First-principles data

Q: What does vdW-DF3-opt1 give for a neutral Au vacancy (next to 12 Au) in Au4Cu (I4/mmm) (25-atom cell, Au-rich) (remark: doubtful: it includes the strain energy of another functional's geometry)?
A: The formation energy E_f is 0.71 eV.

Task: estimate the PBEsol result for a neutral arsenic monovacancy (VAs) (site 3 of 3) in La2RuPt3As4 (P-4m2) (30-atom supercell, referenced to the pure elements).
Answer: formation energy E_f 3.46 eV

Task: estimate the MACE-MPA-0 (machine-learned potential) result for Mn5BeTe6 (Cm) (remark: not the ground state).
Answer: V/N 31.2 Å^3/atom

Q: What does HSE06 give for a substitutional nitrogen impurity at the oxygen site (NO) (site 7 of 7) in CaMnP2O7 (P-1) (1 out of 28) (remark: doubtful)?
A: The computed max. energy gap near E_F is 2.462 eV.

Q: What does r2SCAN give for the (10-10) surface plane of Pt3Sn (P6_3/mmc) (film 9.8 angstroms in thickness)?
A: The mean nearest-neighbour (NN) spacing is 2.766 Å, the extent of the slab's atomic coordinates along the surface normal is 8.165 Å and the shortest interatomic distance is 2.716 Å.

Task: estimate the HSE06 result for the (110) surface plane of CaMgLa2 (P4mm) (film 5.2 angstroms in thickness) (remark: doubtful: it includes the strain energy of another functional's geometry).
Answer: E_surf 0.62 J m⁻²

Q: What does PBEsol give for Sn2GeTe2Se2 (C2/m)?
A: The calculated density is 6.285 g/cc, the mean nearest-neighbour (NN) spacing is 2.838 Å, the lattice parameter a is 14.68 Å, the unit-cell parameter b is 4.031 Å, the unit-cell edge length c is 7.008 Å and the lattice angle β of the conventional cell is 112.9 deg.

Task: estimate the MACE-MPA-0 (machine-learned potential) result for a neutral nickel monovacancy (VNi) (8-fold site) in LaNi3Cu (Imma) (30-atom supercell, referenced to the pure elements).
Answer: formation energy E_f 0.70 eV

Q: What does WC give for TiNbWN3 (P3m1)?
A: The DOS near E_F (about ±0.4 eV) is 0.297 states/eV per atom.

Task: estimate the GAM result for the (100) surface plane of ScTi2PtN (I4/mcm) (film 5.7 angstroms in thickness).
Answer: work function Φ 3.07 eV

Task: estimate the LDA result for the (101) surface plane of Y3AgZn2 (P4/mmm) (film 10.1 angstroms in thickness).
Answer: work function Φ 3.54 eV

Q: What does PBEsol give for a neutral carbon interstitial defect (C_i) in Ca4HfNb3N8 (R-3m) (simulation box of 32 atoms)?
A: The DOS near E_F (about ±0.4 eV) is 0.237 states/eV per atom.

Task: estimate the HSE06 result for a neutral indium-on-strontium antisite defect (InSr) in SrAgIn2 (Cmcm) (32-atom supercell, referenced to the pure elements) (remark: doubtful: it includes the strain energy of another functional's geometry).
Answer: formation energy E_f 1.52 eV

Task: estimate the HSE06 result for the (11-20) surface plane of RbCrVCl6 (P312) (film 6.2 angstroms in thickness).
Answer: electron affinity χ 4.47 eV

Task: estimate the PET-OMat-S (machine-learned potential) result for Sr2Pt2Sb3As (Amm2).
Answer: B_0 64 GPa

Q: What does HSEsol give for a neutral zinc monovacancy (VZn) (site 1 of 3) in Ba2Pt3PdZn4 (P-4m2) (simulation box of 30 atoms)?
A: The DOS near E_F (about ±0.4 eV) is 0.236 states/eV per atom.

Task: estimate the HSE06 result for a (100)-oriented film of MnAl (approximately 8 Å thick, indexed in the ordered unit cell, with Ga on the outermost Al sites) (remark: doubtful).
Answer: work function Φ 4.63 eV

Task: estimate the r2SCAN result for the (010) surface plane of Rh5Cu (C2/m) (film 7.5 angstroms in thickness).
Answer: work function Φ 5.08 eV

Task: estimate the MACE-MPA-0 (machine-learned potential) result for MgHf3Ti2Ni6 (Immm).
Answer: aggregate shear-wave velocity V_S 2.028 km s⁻¹ and θ_D^el 274.7 K

Task: estimate the PBEsol+DMFT result for a two-dimensional crystal of MnTa2F12 (P-1) (layer count 1).
Answer: max. long-lived d moment (PM state) 4.908 μB and maximum instantaneous local moment of a d shell 4.918 μB

Q: What does rev-vdW-DF2 give for Sc2Rh4ZnGa (P4/mmm)?
A: The DOS near E_F (about ±0.4 eV) is 0.341 states/eV per atom.

Task: estimate the HSE06 result for the (0001) surface of YLuO3 (R-3) (9.9 Å film).
Answer: computed smallest direct gap 3.742 eV

Q: What does AM05 give for a neutral selenium monovacancy (VSe) in LiAgAl2Se4 (I-4) (32-atom supercell, referenced to the pure elements) (remark: doubtful: it includes the strain energy of another functional's geometry)?
A: The formation energy E_f is 3.11 eV.

Q: What does r2SCAN give for the (010) surface of Hf3WC4 (C2/m) (4.8 Å film)?
A: The DOS near E_F (about ±0.2 eV) is 0.338 states/eV per atom.